LaCuZnGe2 in I-4m2 by hybrid DFT (HSE06) => electronic density of states near the Fermi level (within about 0.2 eV) 0.282 states/eV per atom